Calculated properties

crystal, symmetry, theory, result
O7 Si2 V2, "Fd-3m, no. 227", r2SCAN + spin-orbit coupling, μ₀M_spin 0.49 T
alunite (KAl3(SO4)2(OH)6), -, r2SCAN, electric field gradient Vzz at S -2.23 ×10²¹ V/m²; S quadrupolar asymmetry parameter ηQ 0.00; modulus of the sulfur nuclear quadrupole coupling e²Qq/h 3.75 MHz; S NQR frequency ν_NQR (highest line) 1.87 MHz
Al2 Fe1 Mg1 Rh4, "P4/mmm, no. 123", r2SCAN, net spin moment 0.6 Bohr magnetons per atom
Bi2 Sb1 Se4, "C2/m, no. 12", r2SCAN+rVV10, partial DOS of Bi 6s states at EF per eV and Bi atom 0.007; partial DOS of Bi 6p states at EF per eV and Bi atom 0.33; partial DOS of Sb 5s states at EF per eV and Sb atom 0.007; partial DOS of Sb 5p states at EF per eV and Sb atom 0.70; partial DOS of Se 4p states at EF per eV and Se atom 0.089
Au1 Ba6 Pt2, "P-31m, no. 162", r2SCAN+rVV10, K0 15 GPa
Ga4 La1 Mg1, "P6/mmm, no. 191", r2SCAN, product of resistivity and electron mean free path along the least favourable axis 48.0 ×10⁻¹⁶ Ω m²
F5 K1 Tc1, "C2/c, no. 15", r2SCAN, electron effective mass me* along the c direction 0.45 m_e; b-axis electron effective mass 33 m_e
Br6 Li2 Pt1, "P-31m, no. 162", r2SCAN+rVV10, VB1–VB2 splitting 0.04 eV
Ga2 I6 In1 Np1, "R3, no. 146", r2SCAN+U, indium 5s occupation number per atom 2.0; barycentre of the filled part of the In 5s band referenced to the valence band edge Ev -3.11 eV; indium 5p occupation number per atom 0.9; gallium 4s occupation number per atom 2.0; barycentre of the filled part of the Ga 4s band referenced to the valence band edge Ev -3.79 eV; gallium 4p occupation number per atom 1.0
Na5EuNbP4, Cc, HSE06, theoretical energy gap 1.3 eV
Fe2 Nb1 Sc1, "Fm-3m, no. 225", r2SCAN, net spin moment 0.0 Bohr magnetons per atom
As1 F6 Li1 Tl2, "Fm-3m, no. 225", HSE06, theoretical energy gap 5.3 eV